Simulation summary

compound & system & method & remark & core-level Mn 2p3/2 binding-energy shift (relative to Mn bonded to 8 C in gaseous Mn(MeCp)(CO)3) [eV] \\
\hline
α-cristobalite SiO2(101) slab with single (Q3) silanols at a coverage of 4.9 nm⁻² & Mn atom (in HMnO; bonded to O, and to 2 O of the surface) of the adsorbed product of the step O-Mn(EtCp)* + H2O → O-Mn(OH)* + EtCpH (earlier: Mn(EtCp)2 binds at O-H and loses EtCp as EtCpH), coverage 0.61 per nm² & PBEsol ΔSCF on r2SCAN+rVV10 geometries & not checked against measurements; the product may have lower forms; less sure, as electrons probably drifted into a level that the hole pulls down; about the mean of a spin-split line; less sure for a transition metal in a compound & 1.43 \\